Computed values

Calculations on MgNi2Al (Fm-3m) with r²SCAN yield a shortest Mg–Ni distance of 2.54 Å and a shortest Ni–Al distance of 2.54 Å. Calculations on LaCuO3 (P4/mbm) with r²SCAN yield a valence-band hole effective mass within the ab plane of 0.60 m_e and a c-axis hole effective mass of 0.51 m_e. With r²SCAN, we obtain for Pr2Ni5B4 (C2/m, monoclinic) a color coordinate L* of 75, a CIE 1976 a* coordinate of 2, a b* of 2 and a metric chroma C*ab of 3. With r²SCAN+U, we obtain for Na2FeSn(PO4)3 (C2, monoclinic) a mean Na Bader volume of 8.7 Å3, a mean Fe Bader volume of 7.5 Å3, a mean Sn Bader volume of 9.4 Å3, a mean P Bader volume of 2.8 Å3 and a mean O Bader volume of 16.1 Å3. Calculations on Rb8Sb2Se (Immm, orthorhombic) with r²SCAN+rVV10 yield a modulus of elasticity in shear of 6.9 GPa, a modulus of elasticity in tension of 17.6 GPa, a Poisson ratio of 0.28, a mass per unit volume of 3.56 g cm⁻³, a B of 13.1 GPa and a universal anisotropy of 0.70. Calculations on Ca8Pt2Bi (C2/m, monoclinic) with r²SCAN yield a Re εr at 633 nm wavelength of -4.7 and an imaginary part of the dielectric function at 633 nm of 10. With r²SCAN, we obtain for SmNi2Si2 (I4/mmm, tetragonal) a shortest Ni–Si distance of 2.30 Å and a shortest Sm–Si distance of 3.09 Å. Calculations on kukharenkoite-(Ce) (Ba2Ce(CO3)3F) with r²SCAN+U yield a modulus of elasticity in shear of 33.3 GPa, a modulus of elasticity in tension of 86.4 GPa, a Poisson ratio of 0.30, a mass per unit volume of 4.71 g cm⁻³, a B of 70.7 GPa and a universal anisotropy of 0.56. When it is measured, the density is 4.7 g/cm³ (kukharenkoite-(Ce)). With r²SCAN, we obtain for Li2CrPoO6 (R3, rhombohedral) a mean Li Bader volume of 3.1 Å3, a mean Cr Bader volume of 6.3 Å3, a mean Po Bader volume of 16.8 Å3 and a mean O Bader volume of 13.7 Å3. Calculations on HfNiP (Pnma, orthorhombic) with r²SCAN yield a number of electrons in occupied 5d states per Hf atom of 3.4, a barycentre of the filled part of the Hf 5d band referenced to the Fermi energy of -3.45 eV, a number of electrons in occupied 3d states per Ni atom of 8.8, a barycentre of the filled part of the Ni 3d band referenced to the Fermi energy of -2.70 eV, a number of electrons in occupied 3p states per P atom of 3.8 and a barycentre of the filled part of the P 3p band referenced to the Fermi energy of -5.43 eV. Calculations on FeTi5(PO4)6 (P1, triclinic) with r²SCAN+U yield a largest magnetic moment from the spin density integrated over an atomic sphere of 3.45 Bohr magnetons. With r²SCAN, we obtain for IrIn6 (P4/mmm, tetragonal) a Re εr at 633 nm wavelength of -23 and an imaginary part of the dielectric function at 633 nm of 25. With r²SCAN, we obtain for Fe3Co (P21/m) a mean Fe Bader volume of 11.5 Å3 and a mean Co Bader volume of 11.6 Å3. Calculations on Sr3RhSb2 (Pnma, orthorhombic) with r²SCAN+rVV10 yield a mean atoms-in-molecules (AIM) charge on Sr of 1.35 e, a mean atoms-in-molecules (AIM) charge on Rh of -1.08 e and a mean atoms-in-molecules (AIM) charge on Sb of -1.48 e. Calculations on BaCaGa (I4mm) with r²SCAN yield a stiffness matrix element C11 of 43.5 GPa, a stiffness matrix element C12 of 12.1 GPa, a stiffness matrix element C13 of 13.5 GPa, a stiffness matrix element C33 of 28.5 GPa, a stiffness matrix element C44 of 14.0 GPa and a stiffness matrix element C66 of 22.1 GPa. With r²SCAN, we obtain for Y2Ni2B2CN (P4mm, tetragonal) a ρλ along the worst axis of 15.6 ×10⁻¹⁶ Ω m². With r²SCAN, we obtain for CsK2CuO2 (Pnnm) a volume per atom of 23 Å³ per atom. With r²SCAN, we obtain for Sc6NiZn5 (Cmmm, orthorhombic) a shortest Sc–Ni distance of 2.78 Å and a shortest Sc–Zn distance of 2.82 Å. Calculations on Mn7Sn(PO4)12 (P1) with r²SCAN+U yield a volume per atom of 12 Å³ per atom. Calculations on FePt2 (Immm, orthorhombic) with r²SCAN yield a ΔEf of -0.3 eV/atom. Calculations on NdPuSbI2 (P3m1) with r²SCAN+rVV10 yield a volume per atom of 37 Å³ per atom. With r²SCAN, we obtain for CaAu4ZnAl2 (R-3m, rhombohedral) a zz component of the Ca electric-field-gradient tensor in its principal axis system of 0.27 ×10²¹ V/m², a Ca quadrupolar asymmetry parameter ηQ of 0.00, a magnitude of the Ca quadrupole coupling constant of 0.270 MHz, a highest pure quadrupole resonance frequency of calcium of 0.058 MHz, a zz component of the Zn electric-field-gradient tensor in its principal axis system of 2.24 ×10²¹ V/m² and a Zn quadrupolar asymmetry parameter ηQ of 0.00. Calculations on LiRh(SO4)2 (C2/m, monoclinic) with r²SCAN yield a m*h,b of 1.6 m_e and a hole eff. mass (a direction) of 32 m_e. With r²SCAN+rVV10, we obtain for K5AuAs2 (P63/mmc, hexagonal) a zz component of the As electric-field-gradient tensor in its principal axis system of 7.98 ×10²¹ V/m², an As quadrupolar asymmetry parameter ηQ of 0.00, a magnitude of the As quadrupole coupling constant of 60.0 MHz and a highest pure quadrupole resonance frequency of arsenic of 30.0 MHz.